Within SevenNet-0 (machine-learned potential), CoRh₄ (No. 87) is found to have a formation energy from the elements of 0.0 eV per atom. RbFeCl3 (Pm-3m) (-1.5% uniaxial strain along [001]) was studied in PET-OMat-S (machine-learned potential), where its strain energy Es equals 0.551 meV atom⁻¹ and its applied uniaxial stress (σ > 0 for tension) equals -0.486 GPa. Within r2SCAN+D3(BJ), HgGaCl₄ (No. 2) (uniaxial [100] strain of +1.2%) is found to have a strain energy Es of 0.146 meV atom⁻¹ and an applied uniaxial stress (σ > 0 for tension) of 0.229 GPa. MgZn₅Se₆ (No. 156) was studied in PBEsol (remark: without LO-TO splitting), where its highest Γ-point phonon frequency equals 324 1/cm. Within optPBE-vdW, HgBeP (P63/mmc) is found to have a theoretical bandgap energy of 0.0 eV. Within PBEsol, ordered Hf₀.₇₅Ti₀.₂₅Fe₂ (No. 160) (-1.5% biaxial strain parallel to (101̄0)) (remark: doubtful) is found to have a density of states N(E) averaged over approximately EF ± 0.4 eV of 0.991 states/eV per atom, a spin polarization near the Fermi level of -11.73 %, a largest single-site spin moment (m_max) of 1.708 μB, a strain energy Es of 6.452 meV atom⁻¹ and an average in-plane stress (σxx + σyy)/2 (tensile > 0) of -5.150 GPa. Within OFR2, Cd₄BeSTe₄ (No. 160) is found to have a theoretical smallest direct gap of 0.662 eV. BaSnCu₂P₂ (No. 164) was studied in SevenNet-0 (machine-learned potential), where its G_Hill equals 25.34 GPa, its E_Hill equals 68.18 GPa, its single-crystal elastic constant C11 equals 121.1 GPa, its single-crystal elastic constant C12 equals 70.10 GPa, its single-crystal elastic constant C13 equals 50.37 GPa and its single-crystal elastic constant C33 equals 91.38 GPa. Within MACE-MPA-0 (machine-learned potential), ordered Sn₀.₅Ge₀.₁₂₅Si₀.₃₇₅ (No. 156) (remark: without LO-TO splitting) is found to have a highest Γ-point phonon frequency of 361 1/cm. Within PBEsol, TaVPt₈ (No. 65) (in the unit cell of ZrTaPt₈) (remark: doubtful: the average over energy may be far from the value at the Fermi level itself, and can even change the other way) is found to have a density of states N(E) averaged over approximately EF ± 0.2 eV of 1.216 states/eV per atom. Within SOGGA11, Cd₃MgS₂Se₂ (No. 65) (uniaxial [010] strain of +0.5%) is found to have a strain energy Es of 0.091 meV atom⁻¹ and an applied uniaxial stress (σ > 0 for tension) of 0.609 GPa. V₂In (No. 63) was studied in PET-MAD-S 1.6 (machine-learned potential) (remark: doubtful: the cells may differ in a second way, such as a distortion that only some of them made, so their differences needn't come from the stated change), where its formation energy from the elements equals 0.1 eV per atom. Within mBEEF, Ti2Pd2GaSb (Ama2) is found to have a theoretical smallest direct gap of 0.659 eV. MnCo4Fe4 (I4/mmm) was studied in PBEsol (remark: doubtful; without LO-TO splitting), where its highest Γ-point phonon frequency equals 292 1/cm. C18H16Cl2N4O2S2 (P-1) was studied in r2SCAN+D3(BJ) (remark: doubtful), where its electron effective mass m* equals 2.56 mₑ. Within r2SCAN, AgCuCoSn (No. 47) (sheared by +3% between the [010] and [100] axes) is found to have an avg. NN distance rNN of 2.605 Å, a shortest bond length from Cu to its first coordination sphere of 2.605 Å and a first-shell Cu bond distance (max.) of 2.906 Å.